{"formula": "Mg2CoRhAs2", "sg": "Ibam", "xc": "DFT (r2SCAN)", "Co 3d electron count per atom (filled states)": 7.9, "occupied Co 3d band center relative to the Fermi level [eV]": -2.11, "Rh 4d electron count per atom (filled states)": 8.5, "occupied Rh 4d band center relative to the Fermi level [eV]": -2.84, "As 4s electron count per atom (filled states)": 1.7, "occupied As 4s band center relative to the Fermi level [eV]": -11.99}
{"formula": "RbFeNpN3", "sg": "P-1", "xc": "DFT (r2SCAN)", "Np 5f electron count per atom (filled states)": 3.9, "Np 5f-band center vs. VBM (occupied states) [eV]": -1.48, "N 2p electron count per atom (filled states)": 3.9, "N 2p-band center vs. VBM (occupied states) [eV]": -3.44}
{"formula": "UV2Al20", "sg": "Fd-3m", "xc": "DFT (r2SCAN)", "U 6d electron count per atom (filled states)": 3.2, "occupied U 6d band center relative to the Fermi level [eV]": -3.48, "U 5f electron count per atom (filled states)": 3.2, "occupied U 5f band center relative to the Fermi level [eV]": -0.65, "V 3d electron count per atom (filled states)": 4.3, "occupied V 3d band center relative to the Fermi level [eV]": -2.14}
{"formula": "MgCoNi14", "sg": "Amm2", "xc": "DFT (r2SCAN)", "Co 3d electron count per atom (filled states)": 7.8, "occupied Co 3d band center relative to the Fermi level [eV]": -2.72, "Ni 3d electron count per atom (filled states)": 8.8, "occupied Ni 3d band center relative to the Fermi level [eV]": -2.28}
{"formula": "Ti5Sn3S", "sg": "P6_3/mcm", "xc": "DFT (r2SCAN)", "Ti 3d electron count per atom (filled states)": 3.0, "occupied Ti 3d band center relative to the Fermi level [eV]": -1.74, "Sn 5s electron count per atom (filled states)": 1.4, "occupied Sn 5s band center relative to the Fermi level [eV]": -8.11, "Sn 5p electron count per atom (filled states)": 3.1, "occupied Sn 5p band center relative to the Fermi level [eV]": -3.02}
{"formula": "Y2TiIr4Ga3", "sg": "P-4m2", "xc": "DFT (r2SCAN)", "Y 4d electron count per atom (filled states)": 1.9, "occupied Y 4d band center relative to the Fermi level [eV]": -2.81, "Ti 3d electron count per atom (filled states)": 2.7, "occupied Ti 3d band center relative to the Fermi level [eV]": -2.37, "Ir 5d electron count per atom (filled states)": 8.1, "occupied Ir 5d band center relative to the Fermi level [eV]": -2.79}
{"formula": "FeNiSn4", "sg": "P4/mcc", "xc": "DFT (r2SCAN)", "Sn 5p electron count per atom (filled states)": 2.6, "occupied Sn 5p band center relative to the Fermi level [eV]": -3.94}
{"formula": "Ti6GaC3", "sg": "P2_1/m", "xc": "DFT (r2SCAN)", "C 2p electron count per atom (filled states)": 3.4, "occupied C 2p band center relative to the Fermi level [eV]": -3.42}
{"formula": "Ca2LaTi2O7", "sg": "I4/mmm", "xc": "r2SCAN+U", "O 2p electron count per atom (filled states)": 5.0, "occupied O 2p band center relative to the Fermi level [eV]": -5.66}
{"formula": "KAg3Cd(CN)6", "sg": "P312", "xc": "DFT (r2SCAN)", "K 3p electron count per atom (filled states)": 6.0, "K 3p-band center vs. VBM (occupied states) [eV]": -12.19, "Ag 4d electron count per atom (filled states)": 9.7, "Ag 4d-band center vs. VBM (occupied states) [eV]": -2.87, "Cd 4d electron count per atom (filled states)": 9.9, "Cd 4d-band center vs. VBM (occupied states) [eV]": -6.87}
{"formula": "RbNaCdSe2", "sg": "P3m1", "xc": "r2SCAN+rVV10", "Rb 4p electron count per atom (filled states)": 6.0, "Rb 4p-band center vs. VBM (occupied states) [eV]": -10.37, "Cd 4d electron count per atom (filled states)": 10, "Cd 4d-band center vs. VBM (occupied states) [eV]": -7.94, "Se 4p electron count per atom (filled states)": 5.3, "Se 4p-band center vs. VBM (occupied states) [eV]": -1.24}
{"formula": "AgGa4Al7", "sg": "P-3m1", "xc": "DFT (r2SCAN)", "Ag 4d electron count per atom (filled states)": 9.8, "occupied Ag 4d band center relative to the Fermi level [eV]": -5.78, "Ga 4s electron count per atom (filled states)": 1.2, "occupied Ga 4s band center relative to the Fermi level [eV]": -5.58, "Ga 4p electron count per atom (filled states)": 2.0, "occupied Ga 4p band center relative to the Fermi level [eV]": -4.58}